formula & case & functional & remark & l = 0 component of the spin population in the atom's PAW augmentation sphere [electrons] & p component of the local spin magnetization in the PAW sphere [electrons] & d-projected spin population within the atomic PAW sphere [electrons] \\
\hline
amorphous phase of InGaZnO4 (270 K/ps quench) & Ga atom (neighbours O at 1.80, 1.84 and 1.85 Å; nearest metal Zn at 2.88 Å; 1.98 Å from the defect) with the most spin in its sphere at an O vacancy (charge +1; the missing O was bonded to 2 Ga and 1 Zn; nearest metals Ga at 1.8 Å, Ga at 2.0 Å, Zn at 2.5 Å, Zn at 3.1 Å and In at 3.3 Å) & LAK on r2SCAN geometries & a learned potential made the glass; this form is never the stable one in HSE06 & 0.047 & 0.064 & 0.006 \\